Computed values

## BiMg2HfO6 (space group No. 146)
HSE results
calculated band gap: 0.90 eV